{"formula": "clean AlN(10-10) slab", "case": "reaction N2H4(g) → N2H3* + H* (dissociative adsorption; N2H3 goes to the Al atom and H to the N atom) at two top atoms that face each other across a trough (bare Al and bare N), 1.23 nm² supercell", "xc": "r2SCAN+rVV10", "remark": "not checked against measurements", "E_ads before reaction (negative = bound) [eV]": -2.77, "reaction energy relative to the separated reactants [eV]": -3.38}
{"formula": "reaction Al(CH3CH(CH2)CH3)3* → Al(CH3CH(CH2)CH3)2* + CH3CH(CH2)CH3* on Al-terminated RuAl(100) precovered with 1.9 acac per nm²", "case": "1.61 nm² cell, acac: acetylacetonate", "xc": "harmonic transition-state theory on RPBE//rev-vdW-DF2", "remark": "the barrier may be too high, as the path starts above the reactants' lowest state; only an estimate, as no saddle converged; may be too fast, as any rise to the separated fragments isn't counted; the reactant is unbound in this method, so this means little", "log10 of the forward rate constant in s⁻¹ at 200 °C": 4.5, "log10 of the forward rate constant in s⁻¹ at 300 °C": 5.9, "log10 of the forward rate constant in s⁻¹ at 400 °C": 6.8}
{"formula": "A-La2O3", "case": "fluorine–silicon complex (F(O)–Si(La)), 0 charge state, on the oxygen site with 4 lanthanum neighbors between 2.37 and 2.45 Å", "xc": "r2SCAN", "remark": "such values missed their lab check, which had only other elements", "initial-state La 3d BE shift vs. the perfect crystal (avg. of 2 atoms, 3.4 Å from defect center) [eV]": 0.14, "defect-induced change in the 3d binding energy of one lanthanum atom 3.5 Å from the center of the defect (initial-state model, relative to the perfect crystal) [eV]": 0.13, "initial-state La 3d BE shift vs. the perfect crystal (avg. of 2 atoms, 4.1 Å from defect center) [eV]": 0.11, "initial-state La 3d BE shift vs. the perfect crystal (avg. of 2 atoms, 4.6 Å from defect center) [eV]": -0.04, "initial-state La 3d BE shift vs. the perfect crystal (avg. of 2 atoms, 5.4 Å from defect center) [eV]": -0.38}
{"formula": "4H-SiC", "sg": "P63mc", "case": "Hg on Si's site, 4H polytype, charge +1, spin 3/2, on the hexagonal site of Si, about C3v symmetry, nucleus: C with 4 Si at 1.88 to 1.89 Å, 2.88 Å from the atom with the most spin, mean of 6 alike", "xc": "r2SCAN on HSE06 geometries", "∫(ρ↑ − ρ↓) dV over the atom's Voronoi cell [electrons]": 0.044}
{"formula": "polar o-ZrO2 with 12.5% of the cations replaced by Ga and 3.12% of the O sites left vacant as compensation", "case": "film orientation (111), +2% biaxial strain, Zr28Ga4O62 simulation cell, one quasi-random structure", "xc": "r2SCAN+rVV10", "remark": "the polar phase is strongly distorted", "⟨δ_polar⟩ of the anions from fluorite sites [angstrom]": 0.139}
{"formula": "germanium vacancy (V_Ge) in the vicinity of the Ge(001)-HfO2 interface", "case": "site coordinated to 4 Ge in the Ge layer, 1.8 Å below its upper (001) interface with HfO2 (interface 1)", "xc": "HSE06", "remark": "one site in one model; one charge is only metastable; includes a wider rearrangement of the stack; not converged with the cell's size; this method missed its lab check", "(-2/-3) charge transition level above the VBM of amorphous HfO2 [eV]": 3.94, "trap level (-2/-3) below E_C of a-HfO2 [eV]": 1.61, "(-2/-4) charge transition level above the Ge VBM [eV]": 1.63, "depth of the (-2/-4) transition level below the Ge conduction band edge [eV]": -0.96, "(-2/-4) charge transition level above the VBM of amorphous HfO2 [eV]": 3.50, "trap level (-2/-4) below E_C of a-HfO2 [eV]": 2.06}
{"formula": "amorphous Ga-Zn-O with Ga:Zn = 1:1", "case": "Ga atom (bonded to 5 O; 2.15 Å from the defect) at an O vacancy holding one H (charge -1; as H on metal; the missing O was bonded to 1 Ga and 3 Zn; nearest metals Zn at 1.7 Å, Zn at 1.9 Å, Ga at 2.2 Å, Zn at 2.6 Å and Ga at 3.2 Å)", "xc": "HSE06 on r2SCAN geometries", "remark": "such values missed their lab check; a learned potential made the glass; metals trap two of the electrons", "NQCC C_Q for Ga-71 [MHz]": -4.6}
{"formula": "Rh", "sg": "Fm-3m", "case": "under (110)[1-10] shear, all other stress components relaxed", "xc": "r2SCAN", "remark": "run without spin, though a magnetic state lies lower at the highest stress; past the first instability in r2SCAN", "strain along the plane normal under 17.5% shear [%]": -0.2, "strain along the plane normal under 21% shear [%]": -0.5, "strain along the plane normal under 22.5% shear [%]": -0.7, "strain along the plane normal under 24.5% shear [%]": -1.0, "strain along the plane normal under 28% shear [%]": -2.5}